compound  space group  system  method  remark  mean Fermi velocity ⟨v$_{F}$⟩ [10⁵ m/s]
Zr$_{2}$SiGe  Pmmm, No. 47  -  PW91  doubtful  3.928
rock salt InTe  -  -3.6% biaxial strain in the (001) plane  PBE+D3(BJ)  doubtful  11.08
moncheite (PtTe$_{2}$)  -  -  r2SCAN+rVV10  doubtful  5.433
NbP  P6$_{3}$mc, No. 186  -  WC  -  2.562